SevenNet-0 (machine-learned potential) run on hexagonal La2O3 [P-3m1], (10-11) surface, 11.8 Å film finished: surface formation energy = 0.88 J m⁻²
MACE-MPA-0 (machine-learned potential) run on C3NbTaV(110) surface [I4mm, #107], 8.7 Å film finished: surface formation energy = 1.57 J m⁻²
DFT (PBEsol) run on Mg4Pt3(0001) surface [R-3m, #166], 7.1 Å film finished: surface formation energy = 0.97 J m⁻²
DFT-LDA run on Cs5CuSb2 [R-3m], (11-20) surface, 9.5 Å film (remark: doubtful: it includes the strain energy of another functional's geometry) finished: surface formation energy = 0.31 J m⁻²